Computed values

crystal	space group	functional	shear modulus [GPa]	modulus of elasticity [GPa]
triclinic V3CoMg4P16O48	No. 1	r2SCAN+U	44	109
tetragonal Na2BH4Cl	No. 125	r2SCAN+rVV10	16	40
trigonal GaSCl	No. 156	r2SCAN+rVV10	16	41
monoclinic ReBe3O3N2H	No. 6	r2SCAN+rVV10	109	275
orthorhombic Ba2LiKB12Se2	No. 20	r²SCAN	65	151
monoclinic W3Mg4O14	No. 15	r2SCAN+U	60	157
Ti2Sb3Se2S2	P-1	r2SCAN+D4	14	36
zinc-blende MnSe	No. 216	r2SCAN+rVV10	14	39
orthorhombic SnBa2Li	No. 62	r²SCAN	11	27
monoclinic W4Ta8AsS23	No. 8	r²SCAN	28	70
Ba4Bi6O19	I23	r²SCAN	39	97
tetragonal GaPbSbO4	No. 84	r²SCAN	22	61
cubic Bi3Sr	No. 221	r²SCAN	13	35
rhombohedral Ta3HfCu3O12	No. 148	r²SCAN	70	181
PrN2	C2/c	r²SCAN	48	124
orthorhombic MnTbCsS3	No. 63	r2SCAN+rVV10	21	52
monoclinic Sr2C3	No. 12	r²SCAN	21	58
trigonal Sn6InBiPbTe9	No. 143	r²SCAN	20	49
tetragonal TcIn30TlO32	No. 99	r²SCAN	27	74
monoclinic ordered Mg0.75Zn0.25O	No. 8	r²SCAN	48	128
monoclinic Ca5Si2N6	No. 12	r²SCAN	52	134
PtGaGeSe6	Cm	r2SCAN+D4	20	53
cubic InBiBa2O6	No. 225	r²SCAN	80	200
tetragonal InAgSi2As4	No. 82	r2SCAN+rVV10	35	90